With r²SCAN-D4//ωB97X-D3(BJ), we obtain for the gas-phase dissociative electron attachment e⁻ + SiOCl2 → SiOCl⁻ + Cl (remark: not checked against measurements) a thermodynamic threshold (T = 0 K) of 1.33 eV. Calculations on the gas-phase dissociative electron attachment e⁻ + In(allyl)Me → InMe + allyl⁻ with PBE0-D3(BJ)//ωB97X-D3(BJ) (remark: not checked against measurements) yield a thermodynamic threshold (T = 0 K) of 0.14 eV.